Simulation summary

Task: estimate the r²SCAN+SOC result for SrCa3MgIn3 (R3m) (remark: doubtful: it includes the strain energy of another functional's geometry).
Answer: enthalpy of mixing ΔH_mix from the R-3m end members Sr4MgIn3 and Ca4MgIn3 5.346 meV atom⁻¹